Q: What does r2SCAN ΔSCF on r2SCAN+rVV10 geometries give for an F atom (in F3W; bonded to W; accepting an H bond from O; one of 3 alike) of the adsorbed product of the step O-H* + (O)2WF4* → (O)3WF3* + HF (earlier: WF6 binds at O-H and loses F as HF, then the grafted group loses F as HF to another O-H) on a-SiO2 (4.1 OH/nm²) (adsorbate coverage of 0.69 per nm²) (remark: not checked against measurements; one small patch, and a learned potential made the glass; the surface is metastable, as it has a lower form; the product may have lower forms)?
A: The F 1s binding energy minus that of F bonded to W in gaseous WF6 is -1.79 eV, the F 1s CLS in the initial-state approximation, relative to F bonded to W in isolated WF6 molecules is -0.83 eV and the F 1s core-level shift minus its initial-state part, relative to F bonded to W in gas-phase WF6 is -0.96 eV.

Q: What does HSE06 on r2SCAN geometries give for an In atom (bonded to 6 O; 3.89 Å from the defect) at interstitial H (charge +1; as a hydroxyl; nearest metals Ga at 2.3 Å, In at 2.5 Å, In at 2.5 Å, Ga at 2.7 Å and Ga at 2.9 Å) in non-crystalline In-Ga oxide of metal composition In:Ga = 1:2 (remark: such values missed their lab check, which had only other elements; a learned potential made the glass)?
A: The indium-115 quadrupolar coupling C_Q is 128 MHz.

Q: What does HSE06 give for the Co interstitial (Co_{i}) in tetragonal lead(II) titanate (remark: a lower state may be missing; this method missed its lab check on levels)?
A: The E_ZPL (hole capture, initial charge +1) is 2.07 eV, the Franck–Condon shift for hole capture at charge +1 is 0.71 eV, the mean phonon energy E_ph for capture of a hole by the +1 charge state is 43 meV, the Huang–Rhys factor (lower bound) for hole capture in the +1 charge state is 16.7, the classical NMP hole-capture barrier (initial charge state +1) is 0.65 eV and the luminescence band maximum for radiative capture of a hole by the defect with charge +1 is 1.36 eV.

Q: What does optB88-vdW//rev-vdW-DF2 give for the reaction Ru(acac)2(CO)2(g) + 2 BH3(g) → Ru(s) + 2 BH2OC(CH3)(CHC(CH3)(O))(g) + 1/4 Hacac(g) + 3/4 CO2(g) (Hacac: acetylacetone (enol), acac: acetylacetonate) (remark: this method missed its lab check, putting depositions too far uphill)?
A: The ΔE_rxn (electronic) is -4.12 eV, the free energy of reaction, ΔG_r, at 200 °C and a partial pressure of 1 bar for each gas is -3.79 eV, the free energy of reaction, ΔG_r, at 300 °C and a partial pressure of 1 bar for each gas is -3.77 eV and the free energy of reaction, ΔG_r, at 400 °C and a partial pressure of 1 bar for each gas is -3.74 eV.

Q: What does a mean-field microkinetic model on RPBE//rev-vdW-DF2 (worse than guessing on published processes) give for thermal ALD of NiAl on Al/Ni-terminated NiAl(110) from Ni(Me-amd)2, then AlH3(N(CH3)3) (doses: 10 Pa for 2 s then 100 Pa for 10 s, with 5 s purges, Me-amd: N,N'-dimethylacetamidinate) (remark: this model missed its lab check; growth from the precursor alone may be false; the precursor already loosens a ligand as it lands; the model has no sink for the precursor's carbon, so any that stays limits growth; the cycles deposit an excess of the co-reactant's metal, off the film's composition; the co-reactant alone keeps depositing its own metal)?
A: The net number of Al atoms deposited per unit area per cycle at 100 °C is 460000 atoms/nm², the net number of Ni atoms deposited per unit area per cycle at 100 °C is 2.2 atoms/nm², the net number of Al atoms deposited per unit area per cycle at 200 °C is 1.2e+07 atoms/nm² and the net number of Ni atoms deposited per unit area per cycle at 200 °C is 2.3 atoms/nm².

Task: estimate the r2SCAN+rVV10 result for the reaction O-H* + SiMe3Cl → O-SiMe3* + HCl (first ligand exchange) on hydroxylated monoclinic HfO2(-111) with 2.3×10¹⁴ cm⁻² terminal and 2.3×10¹⁴ cm⁻² bridging OH groups (periodic surface cell, 1.31 nm²) (remark: not checked against measurements).
Answer: energy of adsorption before reaction, with negative values for bound states -0.85 eV, E_rxn (separated products vs. separated reactants) -0.36 eV, pre-desorption reaction energy, from separated reactants to adsorbed products -0.97 eV and energy needed to release the adsorbed product into the gas phase 0.61 eV

Q: What does rev-vdW-DF2 give for the reaction Ir(CH2CHCH2)2* + O* → Ir(CH2CHCH2)* + CH2CH(CH2)O* on Ir(111) (remark: this method missed its lab check; the barrier may be far too high, as the path may not begin at the reactant's lowest pose; only an estimate, as no saddle converged)?
A: The activation energy relative to the separately adsorbed reactants is 1.88 eV.

Task: estimate the r²SCAN result for Al-site B (B_{Al}) in wurtzite aluminium nitride (charge-neutral).
Answer: on-site force constant of B along the softest direction 15.5 eV/Å², intermediate principal value of the onsite force-constant tensor Φ_ii of the boron atom 15.5 eV/Å² and B self-force constant along the stiffest principal axis 17.0 eV/Å²